K2NiF4-type calcium orthosilicate (space group I4/mmm, no. 139), N at an interstitial site by the study of a defect (r²SCAN, against HSE06's band edges) → ΔHf of the defect at EF = E_VBM + Eg/2 in its most favorable growth limit 5.26 eV, interstitial E_f at EF = Eg/2 (elemental chemical potential) 4.23 eV
Cd4BeTe5 (space group I-4, no. 82), As atom occupying a Te lattice site by the study of a defect (r²SCAN+rVV10, against HSE06's band edges, with one trapped carrier's self-interaction removed) → ΔHf of the defect at EF = E_VBM + Eg/2 in its most favorable growth limit 0.38 eV, defect formation energy at mid-gap on the lowest-energy site under the most favorable growth conditions 0.38 eV
ZnTe (space group P6422), interstitial P by the study of a defect (r²SCAN+rVV10, against HSE06's band edges) → ΔHf of the defect at EF = E_VBM + Eg/2 in its most favorable growth limit 1.94 eV, interstitial E_f at EF = Eg/2 (elemental chemical potential) 1.87 eV
Pb2Pa2O7 (space group Cmmm, no. 65), H at an interstitial site by the study of a defect (r²SCAN, against HSE06's band edges) → ΔHf of the defect at EF = E_VBM + Eg/2 in its most favorable growth limit 0.51 eV
β-TaON (space group P21/c), interstitial Ne by the study of a defect (r²SCAN, against HSE06's band edges) → ΔHf of the defect at EF = E_VBM + Eg/2 in its most favorable growth limit 3.63 eV, interstitial E_f at EF = Eg/2 (elemental chemical potential) 3.63 eV
ZnIn2GeN4 (space group I-42m, no. 121), Ga atom occupying a Ge lattice site by the study of a defect (r²SCAN, against HSE06's band edges) → ΔHf of the defect at EF = E_VBM + Eg/2 in its most favorable growth limit 1.39 eV
Ga4GeSb2Te (space group I-42m, no. 121), Zn atom occupying a Ga lattice site by the study of a defect (r²SCAN, against HSE06's band edges) → ΔHf of the defect at EF = E_VBM + Eg/2 in its most favorable growth limit 0.41 eV
orthorhombic yttrium(III) fluoride (space group Pnma, no. 62), Mg at an interstitial site by the study of a defect (r²SCAN, against HSE06's band edges) → ΔHf of the defect at EF = E_VBM + Eg/2 in its most favorable growth limit -1.80 eV, interstitial E_f at EF = Eg/2 (elemental chemical potential) -1.80 eV
ZrTaN3 (space group Pnma, no. 62), Ga atom occupying a Zr lattice site by the study of a defect (r²SCAN, against HSE06's band edges) → ΔHf of the defect at EF = E_VBM + Eg/2 in its most favorable growth limit 3.21 eV, defect formation energy at mid-gap on the lowest-energy site under the most favorable growth conditions 3.21 eV
bixbyite diindium trioxide, H at an interstitial site by the study of a defect (r²SCAN, against HSE06's band edges) → ΔHf of the defect at EF = E_VBM + Eg/2 in its most favorable growth limit -0.50 eV
ZnBeGe2N4 (space group I-4, no. 82), Ni atom occupying a Ge lattice site by the study of a defect (r²SCAN, against HSE06's band edges) → ΔHf of the defect at EF = E_VBM + Eg/2 in its most favorable growth limit 4.08 eV, defect formation energy at mid-gap on the lowest-energy site under the most favorable growth conditions 3.98 eV
ordered AlAs0.5P0.5 (space group P-4m2, no. 115), Ne at an interstitial site by the study of a defect (r²SCAN, against HSE06's band edges) → ΔHf of the defect at EF = E_VBM + Eg/2 in its most favorable growth limit 1.88 eV, interstitial E_f at EF = Eg/2 (elemental chemical potential) 1.88 eV
Ge3Si13 (space group P1), Cu on Si's site by the study of a defect (r²SCAN, against HSE06's band edges) → ΔHf of the defect at EF = E_VBM + Eg/2 in its most favorable growth limit 2.39 eV
MgSiO3 (magnesium metasilicate) (space group Pbcn, no. 60), Cu at an interstitial site by the study of a defect (r²SCAN, against HSE06's band edges) → ΔHf of the defect at EF = E_VBM + Eg/2 in its most favorable growth limit 3.16 eV, interstitial E_f at EF = Eg/2 (elemental chemical potential) 3.16 eV
InGa2AlO6 (space group C2/c), interstitial Be by the study of a defect (r²SCAN, against HSE06's band edges) → ΔHf of the defect at EF = E_VBM + Eg/2 in its most favorable growth limit -0.38 eV, interstitial E_f at EF = Eg/2 (elemental chemical potential) -3.38 eV
Cd2TeSe (space group P-4m2), Na on Cd's site by the study of a defect (r²SCAN+rVV10, against HSE06's band edges, with one trapped carrier's self-interaction removed) → ΔHf of the defect at EF = E_VBM + Eg/2 in its most favorable growth limit 0.70 eV
ordered Sn0.5Ge0.25Si0.25 (space group I-42d, no. 122), Ti atom occupying a Sn lattice site by the study of a defect (r²SCAN, against HSE06's band edges) → ΔHf of the defect at EF = E_VBM + Eg/2 in its most favorable growth limit 2.63 eV
Sm2MgPdO6 (space group P21/c, no. 14), Tm atom occupying a Pd lattice site by the study of a defect (r²SCAN, against HSE06's band edges, with one trapped carrier's self-interaction removed) → ΔHf of the defect at EF = E_VBM + Eg/2 in its most favorable growth limit 1.47 eV
Sr2GeO4 (strontium orthogermanate) (space group Pna21, no. 33), Co at an interstitial site by the study of a defect (r²SCAN, against HSE06's band edges) → ΔHf of the defect at EF = E_VBM + Eg/2 in its most favorable growth limit 2.21 eV, interstitial E_f at EF = Eg/2 (elemental chemical potential) 2.21 eV
Zn2Si2SbAs3 (space group C2, no. 5), Cr atom occupying a Si lattice site by the study of a defect (r²SCAN, against HSE06's band edges) → ΔHf of the defect at EF = E_VBM + Eg/2 in its most favorable growth limit 1.58 eV, defect formation energy at mid-gap on the lowest-energy site under the most favorable growth conditions 1.58 eV
Ba2ErBiO6 (space group C2/m), Ti on Bi's site by the study of a defect (r²SCAN, against HSE06's band edges) → ΔHf of the defect at EF = E_VBM + Eg/2 in its most favorable growth limit 0.55 eV
Mg2AsN3 (space group Cmc21), interstitial Mg by the study of a defect (r²SCAN, against HSE06's band edges) → ΔHf of the defect at EF = E_VBM + Eg/2 in its most favorable growth limit 3.05 eV, interstitial E_f at EF = Eg/2 (elemental chemical potential) 1.71 eV
ordered AlSb0.5As0.5 (space group I-42d, no. 122), Ti atom occupying an Al lattice site by the study of a defect (r²SCAN+rVV10, against HSE06's band edges) → ΔHf of the defect at EF = E_VBM + Eg/2 in its most favorable growth limit 1.79 eV
BaCa2O3 (space group P-3m1, no. 164), N atom occupying an O lattice site by the study of a defect (r²SCAN, against HSE06's band edges) → ΔHf of the defect at EF = E_VBM + Eg/2 in its most favorable growth limit 1.41 eV, defect formation energy at mid-gap on the lowest-energy site under the most favorable growth conditions 1.38 eV
Mg2SnGeP4 (space group I-4), Bi on Ge's site by the study of a defect (r²SCAN, against HSE06's band edges) → ΔHf of the defect at EF = E_VBM + Eg/2 in its most favorable growth limit 1.72 eV, defect formation energy at mid-gap on the lowest-energy site under the most favorable growth conditions 1.72 eV
Mg2Si2As3P (space group C2, no. 5), Si-on-As antisite defect by the study of a defect (r²SCAN, against HSE06's band edges) → ΔHf of the defect at EF = E_VBM + Eg/2 in its most favorable growth limit 1.65 eV, defect formation energy at mid-gap on the lowest-energy site under the most favorable growth conditions 1.65 eV
ordered ZnTe0.8Se0.2 (space group P3m1, no. 156), In atom occupying a Zn lattice site by the study of a defect (r²SCAN+rVV10, against HSE06's band edges) → ΔHf of the defect at EF = E_VBM + Eg/2 in its most favorable growth limit 0.29 eV
ReTe2 (rhenium ditelluride) (space group P-1, no. 2), Fe at an interstitial site by the study of a defect (r²SCAN+rVV10, against HSE06's band edges) → ΔHf of the defect at EF = E_VBM + Eg/2 in its most favorable growth limit 2.21 eV, interstitial E_f at EF = Eg/2 (elemental chemical potential) 2.21 eV
gamma-Bi2MoO6, Sn atom occupying a Mo lattice site by the study of a defect (r²SCAN, against HSE06's band edges, with one trapped carrier's self-interaction removed) → ΔHf of the defect at EF = E_VBM + Eg/2 in its most favorable growth limit 1.60 eV
Bi2Si2O7 (space group C2/m), interstitial F by the study of a defect (r²SCAN, against HSE06's band edges, with one trapped carrier's self-interaction removed) → ΔHf of the defect at EF = E_VBM + Eg/2 in its most favorable growth limit 0.09 eV, interstitial E_f at EF = Eg/2 (elemental chemical potential) -2.80 eV
MgZnSi2As4 (space group I-4, no. 82), Ir atom occupying a Si lattice site by the study of a defect (r²SCAN, against HSE06's band edges) → ΔHf of the defect at EF = E_VBM + Eg/2 in its most favorable growth limit 2.95 eV, defect formation energy at mid-gap on the lowest-energy site under the most favorable growth conditions 2.95 eV
γ-orthorhombic elemental boron, substitutional Zn by the study of a defect (r²SCAN, against HSE06's band edges) → ΔHf of the defect at EF = E_VBM + Eg/2 in its most favorable growth limit 2.83 eV